Compound	Symmetry	expt.	Functional	Energy of formation [eV per atom]
Mo2B	I4/m	Mo2B (tetragonal, I4/mcm): formation enthalpy -106.8 kJ/mol	DFT-r2SCAN	-0.33
Zn2BeFeSi2O8	R3	-	r2SCAN+U	-2.48